{"compound": "clean IrO2(110) surface with an adsorbed Co_5 cluster", "system": "most stable cluster geometry obtained, surface reaction not included", "method": "r2SCAN+rVV10", "remark": "this method missed its lab check; may include a change of the surface itself; rests on an intact structure that is metastable against reacting with the surface; the thin slab distorts", "energy to split into adsorbed clusters of 3 and 2 atoms [eV]": 0.44}